Calculated properties

* potassium sodium titanium fluoride (K₃Na₂TiF₉) (P-3m1, no. 164): r2SCAN + SOC VB spin splitting 0.00 meV, valence-band spin-splitting coefficient α 0.00 eV Å, spin splitting of the conduction band 0.00 meV, coefficient α of the linear-in-k spin splitting in the conduction band 0.00 eV Å
* glaserite-type Rb₃Lu(PO₄)₂: r2SCAN + SOC VB spin splitting 0.00 meV, valence-band spin-splitting coefficient α 0.00 eV Å, spin splitting of the conduction band 0.00 meV, coefficient α of the linear-in-k spin splitting in the conduction band 0.00 eV Å
* C₅H₄ClGeNOS (P2₁/c, no. 14): r2SCAN + SOC VB spin splitting 0.00 meV, valence-band spin-splitting coefficient α 0.00 eV Å, spin splitting of the conduction band 0.00 meV, coefficient α of the linear-in-k spin splitting in the conduction band 0.00 eV Å
* SrSbAsO₆ (P312, no. 149): r2SCAN + SOC VB spin splitting 5 meV, spin splitting of the conduction band 0.00 meV
* rubidium actinium bismuth sulfide (Rb₄Ac₃BiS₈) (R-3m, no. 166): r2SCAN + SOC VB spin splitting 0.00 meV, valence-band spin-splitting coefficient α 0.00 eV Å, spin splitting of the conduction band 0.00 meV, coefficient α of the linear-in-k spin splitting in the conduction band 0.00 eV Å
* titanium tin fluoride (TiSnF₆) (P2/c, no. 13): r2SCAN + SOC VB spin splitting 0.00 meV, valence-band spin-splitting coefficient α 0.00 eV Å, spin splitting of the conduction band 0.00 meV, coefficient α of the linear-in-k spin splitting in the conduction band 0.00 eV Å
* C₅H₅AgO₄ (C2/c, no. 15): r2SCAN + SOC VB spin splitting 0.00 meV, valence-band spin-splitting coefficient α 0.00 eV Å, spin splitting of the conduction band 0.00 meV, coefficient α of the linear-in-k spin splitting in the conduction band 0.00 eV Å
* lanthanum gold sulfide (LaAuS₂) (Pnnm, no. 58): r2SCAN + SOC VB spin splitting 0.00 meV, valence-band spin-splitting coefficient α 0.00 eV Å, spin splitting of the conduction band 0.00 meV, coefficient α of the linear-in-k spin splitting in the conduction band 0.00 eV Å
* AgSe (P-1): r2SCAN + SOC VB spin splitting 0.00 meV, valence-band spin-splitting coefficient α 0.00 eV Å, spin splitting of the conduction band 0.00 meV, coefficient α of the linear-in-k spin splitting in the conduction band 0.00 eV Å
* Y₂SiBr₂ (R-3m, no. 166): r2SCAN + SOC VB spin splitting 0.00 meV, valence-band spin-splitting coefficient α 0.00 eV Å, spin splitting of the conduction band 0.00 meV, coefficient α of the linear-in-k spin splitting in the conduction band 0.00 eV Å
* C₁₆H₆AuCuF₁₀N₂ (P1, no. 1): r2SCAN + SOC VB spin splitting 0.00 meV, spin splitting of the conduction band 0.00 meV
* lithium vanadium cobalt antimonide (LiV₃Co₄Sb₄) (I-42m, no. 121): r2SCAN + SOC VB spin splitting 5 meV, valence-band spin-splitting coefficient α 0.09 eV Å, spin splitting of the conduction band 0.00 meV
* Sr(OH)Cl·4H₂O (P-1, no. 2): r2SCAN + SOC VB spin splitting 0.00 meV, valence-band spin-splitting coefficient α 0.00 eV Å, spin splitting of the conduction band 0.00 meV, coefficient α of the linear-in-k spin splitting in the conduction band 0.00 eV Å
* C₇H₉NO (Pc, no. 7): r2SCAN + SOC VB spin splitting 0.00 meV, spin splitting of the conduction band 0.00 meV
* rubidium strontium bromide (RbSrBr₃) (R-3, no. 148): r2SCAN + SOC VB spin splitting 0.00 meV, valence-band spin-splitting coefficient α 0.00 eV Å, spin splitting of the conduction band 0.00 meV, coefficient α of the linear-in-k spin splitting in the conduction band 0.00 eV Å
* actinium tungsten oxide (Ac₆WO₁₂) (R-3, no. 148): r2SCAN + SOC VB spin splitting 0.00 meV, valence-band spin-splitting coefficient α 0.00 eV Å, spin splitting of the conduction band 0.00 meV, coefficient α of the linear-in-k spin splitting in the conduction band 0.00 eV Å